First-principles data

* Sm9Ga4 [I4/m]: r²SCAN ωp 1.84 eV, vF,rms 2.20 ×10⁵ m/s, figure of merit ρ0λ 34.8 ×10⁻¹⁶ Ω m², ωp,min 1.42 eV, largest intraband plasma frequency 2.01 eV, ρλ along the most favorable axis 29.5 ×10⁻¹⁶ Ω m²
* rhombohedral Mn3PS8 [#166]: r²SCAN+rVV10 electron density-of-states effective mass 4.0 m0, Nc at room temperature 2e+20 cm^-3, gap to the next-higher conduction band in the same spin channel 0.00 eV, valence-band hole effective mass 1.4 m0, effective hole mass for density of states calculations 7.0 m0, effective DOS Nv (T = 300 K) 4.6e+20 cm^-3
* CuHg(SeO3)2 [P21/c]: r²SCAN+U mean Bader charge on copper atoms 1.27 e, mean Bader charge on mercury atoms 1.18 e, mean Bader charge on selenium atoms 2.06 e, mean Bader charge on oxygen atoms -1.10 e
* ScAg2Ga2 [R-3m]: r²SCAN ωp 4.93 eV, vF,rms 7.32 ×10⁵ m/s, figure of merit ρ0λ 15.9 ×10⁻¹⁶ Ω m², ωp,min 4.22 eV, largest intraband plasma frequency 6.11 eV, ρλ along the most favorable axis 10.4 ×10⁻¹⁶ Ω m²
* orthorhombic Ca2RhZn2 [#71]: r²SCAN L* (CIELAB colour) 81, a* (CIELAB colour) 0.00, CIELAB b* (+ yellow, − blue) 1, C* 1
* monoclinic Tl3PbPu2S6 [#12]: r²SCAN+rVV10 n(Pu 6d) per atom summed over filled states 2.2, n(Pu 5f) per atom summed over filled states 5.1, occupied Pu 5f band centre relative to EF -1.43 eV, n(S 3p) per atom summed over filled states 4.5, occupied S 3p band centre relative to EF -2.79 eV
* cubic PdCuAu2 [#225]: r²SCAN interband contribution to ε2 at 3 eV 8.5, interband contribution to ε2 at 5 eV 4.7
* monoclinic Bi4InS7 [#8]: r²SCAN+rVV10 shear modulus 12.7 GPa, Young's modulus (Y) 34.7 GPa, transverse contraction ratio 0.36, density ρ 6.58 g/cc, hydrostatic bulk modulus 40.1 GPa, elastic anisotropy (universal index) 1.4